Simulation summary

In1 Li1 N2 Sr1 [P2/m, monoclinic] by r2SCAN => calculated least direct gap 0.92 eV
B2 O6 S1 [I-42d, tetragonal] by r2SCAN => density 2.81 g/cm³, energy above competing phases 37 meV/atom, cohesive energy 5.52 eV/atom